Computed values

LDA gives the neutral Cl vacancy in Cs<sub>2</sub>NaBiCl<sub>6</sub> (Fm-3m, #225) (30-atom cell) a net spin magnetisation per cell of 1 Bohr magnetons and a highest spin magnetic moment among all atomic sites of 0.823 Bohr magnetons.
r2SCAN predicts that the InMnVF<sub>6</sub>(11-20) surface (P312, #149) (11.0 Å film) has an ionization energy of 5.28 eV.
r2SCAN gives Ir on the Co site in CoCl<sub>3</sub> (C2/m, #12) (1 in 8) a calculated widest gap in the density of states around E<sub>F</sub> of 1.285 eV and a calculated electronic gap between occupied and empty levels of 1.285 eV.
r2SCAN predicts that Ag<sub>4</sub>HgGe<sub>2</sub>S<sub>7</sub> (Cc, #9) has a calculated widest gap in the density of states around E<sub>F</sub> of 0.875 eV and a calculated electronic gap between occupied and empty levels of 0.875 eV.